{"formula": "Si-I", "case": "Nb on a lattice site, charge 0, spin 1/2, about D2d symmetry, nucleus: Si with 4 Si at 2.34 to 2.36 Å, 3.88 Å from the atom with the most spin, mean of 8 alike", "xc": "DD-PBE0 on HSE06 geometries", "remark": "the isotropic part lacks core polarization", "isotropic HFCC of ²⁹Si [MHz]": -29.8, "silicon-29 dipolar hyperfine coupling constant (A∥ − A_iso)/2 [MHz]": -1.13}